According to CCSD(T)//ωB97X-D3(BJ), the gas-phase electron-impact dissociative ionization InH3(NH3) + e⁻ → NH3⁺ + InH3 + 2e⁻ (remark: not checked against measurements) has a thermochemical onset at 0 K of 10.86 eV. At the r²SCAN-D4//ωB97X-D3(BJ) level, the gas-phase dissociative ionization e⁻ + SiF3(hfac) → SiF2(hfac)⁺ + F + 2 e⁻ (hfac: hexafluoroacetylacetonato) (remark: not checked against measurements) shows a thermochemical onset at 0 K of 12.36 eV. At the ωB97M-V//ωB97X-D3(BJ) level, the gas-phase dissociative ionization e⁻ + PH2(iPr) → PH(iPr)⁺ (rearranged) + H + 2 e⁻ (remark: not checked against measurements) shows a thermochemical onset at 0 K of 11.11 eV. According to ωB97M-V//ωB97X-D3(BJ), the gas-phase dissociative electron attachment e⁻ + MoCpMe(CO) → MoCp(CO)⁻ + CH3 (remark: not checked against measurements; a ground state's spin is unsure) has a thermochemical onset at 0 K of 1.70 eV. At the r²SCAN-D4//ωB97X-D3(BJ) level, the gas-phase dissociative ionization e⁻ + AlCl(NMe2) → AlCl + NMe2⁺ + 2 e⁻ (remark: not checked against measurements; a ground state's spin is unsure; the ion is taken intact, though it has a lower isomer) shows a thermochemical onset at 0 K of 10.63 eV. According to CCSD(T)//ωB97X-D3(BJ), the gas-phase ion-pair formation e⁻ + TaCl2(OMe) → TaCl(OMe)⁺ + Cl⁻ + e⁻ (remark: not checked against measurements) has a thermochemical onset at 0 K of 8.44 eV. According to CCSD(T)//ωB97X-D3(BJ), the gas-phase dissociative ionization e⁻ + InH3(NCMe) → InH3⁺ (as loosely held pieces) + MeCN + 2 e⁻ (NCMe: acetonitrile) (remark: not checked against measurements) has a thermochemical onset at 0 K of 10.16 eV. At the ωB97M-V//ωB97X-D3(BJ) level, the gas-phase ion-pair formation e⁻ + VO(OiPr)3 → VO(OiPr)2⁻ + OiPr⁺ (rearranged) + e⁻ (remark: not checked against measurements) shows a thermochemical onset at 0 K of 7.75 eV. According to PBE0-D3(BJ)//ωB97X-D3(BJ), the gas-phase dissociative ionization e⁻ + MoO2Cl2(SMe2) → MoO2Cl(SMe2)⁺ + Cl + 2 e⁻ (remark: not checked against measurements) has a thermochemical onset at 0 K of 10.57 eV. According to PBE0-D3(BJ)//ωB97X-D3(BJ), the gas-phase dissociative ionization e⁻ + tBuNHNH2 → tBu⁺ + N2H3 + 2 e⁻ (parent molecule: tert-butylhydrazine) has a thermochemical onset at 0 K of 9.23 eV. According to PBE0-D3(BJ)//ωB97X-D3(BJ), the gas-phase dissociative ionization e⁻ + ZnCl(acac) → ZnCl⁺ + acac + 2 e⁻ (acac: acetylacetonato) (remark: not checked against measurements) has a thermochemical onset at 0 K of 13.00 eV. According to ωB97M-V//ωB97X-D3(BJ), the gas-phase dissociative electron attachment e⁻ + MoMeCl2 → MoCl2 + CH3⁻ (remark: not checked against measurements) has a thermochemical onset at 0 K of 2.41 eV.